{"compound": "Zr₃Ta₂Ge₃", "space_group": "P6₃/mcm", "system": "V_Zr⁰ defect, supercell size: 32 atoms", "method": "r2SCAN+D3(BJ)-ATM+SOC", "density of states within about 0.4 eV of the Fermi level [states/eV per atom]": 0.443}